Calculated properties

At the r²SCAN+D3(BJ) level, trigonal Cu₃Ti₂Hf (P-3m1, #164) shows a calculated VBM–CBM gap of 0.0 eV. According to rVV10, InPS3 (C2/m) (remark: doubtful) has a hole effective mass (harmonic mean over directions) of 0.578 m0.